DFT results

Formula & Symmetry & System & Theory & Remark & Result \\
\hline
cubic zinc sulfide & - & substitutional Ca on the Zn site, chemical potentials referenced to the elemental phases & HSE06 & not checked against measurements & energy of defect formation with the Fermi level at the gap centre -1.31 eV; most stable charge state with the Fermi level at midgap 0.00 e; charge-state 0 formation energy (E_F at the VB maximum) -1.31 eV \\
MgZnO2 (magnesium zinc oxide) & Pmc2_1 & substitutional Br on the O site, ordered alloy, Wyckoff position 2a, neighbors: 2 Mg + 2 Zn, mean distance 1.98 Å, elemental reservoirs & HSE06 & not checked against measurements & energy of defect formation with the Fermi level at the gap centre 2.14 eV; most stable charge state with the Fermi level at midgap 1 e; charge-state +1 formation energy (E_F at the VB maximum) 0.21 eV \\
zircon-type hafnium silicate & - & substitutional Ni on the Hf site, chemical potentials referenced to the elemental phases & rev-vdW-DF2 with HSE06 band edges & not checked against measurements & energy of defect formation with the Fermi level at the gap centre 9.35 eV; most stable charge state with the Fermi level at midgap -2 e \\
Al2SbAs & P-4m2 & substitutional Te on the As site, ordered structure, atoms exchanged with the bulk elements & HSE06 & not checked against measurements & energy of defect formation with the Fermi level at the gap centre 0.23 eV; most stable charge state with the Fermi level at midgap 1 e; charge-state +1 formation energy (E_F at the VB maximum) -0.44 eV \\
ferroelectric lithium tantalate & R3c & substitutional Nb on the Ta site, chemical potentials referenced to the elemental phases & HSE06 & a hybrid suits this metal reservoir poorly; not checked against measurements & energy of defect formation with the Fermi level at the gap centre 0.75 eV; most stable charge state with the Fermi level at midgap 0.00 e; charge-state +3 formation energy (E_F at the VB maximum) -2.20 eV; charge-state 0 formation energy (E_F at the VB maximum) 0.75 eV; charge-state -1 formation energy (E_F at the VB maximum) 5.61 eV; charge-state -2 formation energy (E_F at the VB maximum) 10.90 eV \\
luzonite Ga3AlAs4 & P-43m & La on Ga's site, an ordered alloy, with the pure elements as reservoirs & r2SCAN with HSE06 band edges & not converged with the cell's size; not checked against measurements & energy of defect formation with the Fermi level at the gap centre 0.07 eV; most stable charge state with the Fermi level at midgap 0.00 e \\
rutile germanium dioxide & - & substitutional Sr on the Ge site, chemical potentials referenced to the elemental phases & r2SCAN with HSE06 band edges & not converged with the cell's size; not checked against measurements & energy of defect formation with the Fermi level at the gap centre 4.24 eV; most stable charge state with the Fermi level at midgap -2 e \\
rhombohedral bismuth telluride & R-3m & substitutional Ti on the Bi site, chemical potentials referenced to the elemental phases & rev-vdW-DF2 with HSE06 band edges & not checked against measurements & energy of defect formation with the Fermi level at the gap centre -0.75 eV; most stable charge state with the Fermi level at midgap 1 e \\
rock-salt lead selenide & - & substitutional B on the Pb site, chemical potentials referenced to the elemental phases & r2SCAN+rVV10 with HSE06 band edges & not checked against measurements & energy of defect formation with the Fermi level at the gap centre 2.44 eV; most stable charge state with the Fermi level at midgap 1 e \\
BiSbTe3 & P2/m & substitutional Mg on the Bi site, ordered structure, atoms exchanged with the bulk elements & HSE06 & an unsure finite-size correction; not checked against measurements & energy of defect formation with the Fermi level at the gap centre -1.45 eV; most stable charge state with the Fermi level at midgap -1 e; charge-state -1 formation energy (E_F at the VB maximum) -1.14 eV \\
inverse spinel zinc orthostannate & P4_122 & substitutional Ti on the Zn site, at the 4a Wyckoff position, CN = 6 (O), d_avg = 2.13 Å, Δμ_i = 0 for all exchanged species, referenced to the pure elements & rev-vdW-DF2 with HSE06 band edges & not checked against measurements & energy of defect formation with the Fermi level at the gap centre -5.58 eV; most stable charge state with the Fermi level at midgap 2 e \\
Ge4Se3S & P-1 & Mg interstitial defect, ordered structure, atoms exchanged with the bulk elements & HSE06 & a lower state may be missing; not checked against measurements & energy of defect formation with the Fermi level at the gap centre 0.03 eV; most stable charge state with the Fermi level at midgap 2 e; charge-state +2 formation energy (E_F at the VB maximum) -1.44 eV \\
MgZn3Se4 (magnesium zinc selenide) & P-43m & substitutional Pt on the Zn site, ordered structure, atoms exchanged with the bulk elements & rev-vdW-DF2 with HSE06 band edges & not checked against measurements & energy of defect formation with the Fermi level at the gap centre 3.00 eV; most stable charge state with the Fermi level at midgap 0.00 e \\
GaAl3P4 (gallium aluminum phosphide) & P-43m & substitutional Pd on the Al site, ordered structure, atoms exchanged with the bulk elements & rev-vdW-DF2 with HSE06 band edges & not checked against measurements & energy of defect formation with the Fermi level at the gap centre 2.76 eV; most stable charge state with the Fermi level at midgap -1 e \\
InAl3P4 (indium aluminum phosphide) & P-43m & substitutional Pb on the In site, ordered structure, atoms exchanged with the bulk elements & rev-vdW-DF2 with HSE06 band edges & not checked against measurements & energy of defect formation with the Fermi level at the gap centre 1.36 eV; most stable charge state with the Fermi level at midgap 1 e \\
indium antimonide-I & - & substitutional Mn on the In site, chemical potentials referenced to the elemental phases & r2SCAN+rVV10 with HSE06 band edges & an unsure finite-size correction; not checked against measurements & energy of defect formation with the Fermi level at the gap centre 0.69 eV; most stable charge state with the Fermi level at midgap -1 e \\